First-principles data

formula & symmetry & system & method & result \\
\hline
MoSTe & R3m & -2.4% biaxial strain in the (0001) plane, other dimensions held & r2SCAN+D3(BJ) & strain energy 18.36 meV/atom; ⟨σ$_∥$⟩ (tension positive) -5.875 GPa \\
Ba1 O12 Sb4 Sr1 & P2/m, No. 10 & - & GGA-PBEsol & unit cell dimension a 5.324 Å; lattice parameter b 9.225 Å; c 5.592 Å; crystallographic density D$_x$ 5.466 g/cm^3; average nearest-neighbor distance ⟨d$_{NN}$⟩ 2.074 Å; angle between the a and c axes of the conventional cell 90.06 degrees \\
Ag4 Cu1 In2 Ni1 & Pmm2, No. 25 & - & GGA-PBE & atomic volume 17.2 A^3/atom \\
O8 Ti2 V1 W1 & C2/m, No. 12 & (010) plane strained biaxially by +1%, remaining dimensions unchanged & GGA-PBE & average DOS within approximately ±0.4 eV of the Fermi level 0.467 states/eV per atom; spin polarization P close to the Fermi level 52.49 %; maximum local spin moment 1.797 μ_B; strain energy 2.677 meV/atom; ⟨σ$_∥$⟩ (tension positive) 4.302 GPa \\